Simulation summary

amorphous InGaZnO4, O atom (bonded to 1 In, 1 Ga and 2 Zn at 1.83 to 2.61 Å), defect-free, quenched sample 7 by LAK on r²SCAN geometries (remark: such values missed their lab check; a learned potential made the glass) => quadrupole coupling C_Q of ¹⁷O -3.56 MHz
o-HfO2 (Pca21, orthorhombic), C_O, lattice site of multiplicity 4 and Wyckoff letter a, bonded to 4 Hf and 3 O, bond lengths averaging 2.33 Å by DD-RSH-CAM (remark: this charge state isn't settled) => distance from the C atom to its nearest neighbour, O (charge +6) 1.35 Å, displacement of the C atom from the lattice site (charge +6) 1.87 Å, distance from the C atom to its nearest neighbour, O (charge +4) 1.39 Å, displacement of the C atom from the lattice site (charge +4) 1.43 Å, distance from the C atom to its nearest neighbour, O (charge +3) 1.38 Å, displacement of the C atom from the lattice site (charge +3) 1.55 Å